1. Cs2Li2As (space group No. 139): rev-vdW-DF2 E_form -0.38 eV/atom
2. double perovskite Ba2YSbO6 (space group No. 225): r2SCAN, harmonic maximum phonon wavenumber at the r2SCAN level 760 cm-1, r2SCAN minimum phonon frequency ω_min over cell-doubling modes (< 0 if imaginary) 80 cm-1, upper-to-lower edge frequency ratio of the lowest phonon band gap (r2SCAN, 1 if no gap) 1.13, r2SCAN ω_tilt of the octahedra (imaginary shown as negative) 25.9 cm-1